Computed values

We ran r2SCAN+rVV10 on a Mn atom occupying a B lattice site in zincblende BAs (1 in every 27 substituted) and found that its net spin moment of the cell is 4 μB and its largest spin moment on one atom is 3.514 μB.
We ran SCAN+rVV10 on monoclinic NbSn2PtTe4Se4 (P2/m) (remark: doubtful: the cell and its end members may not have kept one structure) and found that its energy of mixing from NbSn2PtTe8 and NbSn2PtSe8 in the P2/m structure is 6.143 meV/atom.
We ran OFR2 on a neutral vacant O site (4-fold site) in rhombohedral BiRu3O6 (R3) (vs. pure elements, 30 atoms/cell) (remark: doubtful: it includes the strain energy of another functional's geometry) and found that its formation energy is 2.49 eV.
When the (11-20) surface of NaGaSi (P63/mmc) (8.2 Å film) is calculated with HISS (remark: doubtful: it includes the strain energy of another functional's geometry), the surface energy is 0.99 J/m².
When Ca3MgHg4As4 (P1) is calculated with r2SCAN (remark: doubtful: the cell and its end members may not have kept one structure), the energy of mixing from CaHgAs and MgHgAs in the C2/m structure is 43.14 meV/atom.
We ran HISS on the (100) surface of GaB4As5 (Imm2) (6.9 Å film) (remark: doubtful: it includes the strain energy of another functional's geometry) and found that its surface energy is 1.22 J/m².
When a Hf atom occupying a Sn lattice site in rocksalt SnSe (doped with 3.7% hafnium) is calculated with PBEsol (remark: doubtful), the net spin moment of the cell is 0.363 μB and the largest spin moment on one atom is 0.025 μB.
We ran PBEsol on a Ga atom occupying a Si lattice site in trigonal TaSi2 (P3_212) (1 in every 18 substituted) and found that its density of states within about 0.4 eV of the Fermi level is 0.298 states/eV per atom.
When tetragonal LaScZn2 (P4/mmm) is calculated with vdW-DF3-opt2, the density of states within about 0.4 eV of the Fermi level is 0.953 states/eV per atom.
When W2Te3S (Cm) is calculated with rVV10, the bulk modulus is 42 GPa.
When Na2SnI4 (Cmmm) is calculated with HSE06, the volume is 39.3 Å³ per atom.
We ran HSE06 on a neutral vacant Ga site (site 2 of 2) in tetragonal ordered In0.4Ga0.6P (I-4m2) (supercell of 30 atoms) and found that its theoretical widest gap near the Fermi level is 0.838 eV, its theoretical gap between filled and empty levels is 0.295 eV, its net spin moment of the cell is 3 μB and its largest spin moment on one atom is 0.360 μB. Experimentally, In0.4Ga0.6P (alloy, F-43m) has an optical gap of 1.85 eV (approximate, 3.5-4 nm film made by ion implantation on GaP(111), optical absorption).
When the (10-10) facet of hexagonal PdAu3 (P6_3/mmc) (film 9.8 angstroms in thickness) is calculated with MS0, the density of states within about 0.2 eV of the Fermi level is 0.326 states/eV per atom.
We ran r2SCAN+SOC on Al substituting for Mo in β-MoB2 (R-3m) (1 in 8) and found that its density of states within about 0.4 eV of the Fermi level is 0.221 states/eV per atom.
We ran r2SCAN+D3(BJ) on a neutral vacant Te site (6-fold site) in orthorhombic NbTe5 (Cmcm) (supercell of 36 atoms) and found that its density of states within about 0.4 eV of the Fermi level is 0.374 states/eV per atom.
We ran PBEsol on a neutral Cs vacancy (10-fold site) in Cs3PdH5 (P4/mbm) (36-atom cell) (remark: doubtful) and found that its net spin moment of the cell is 0.967 μB.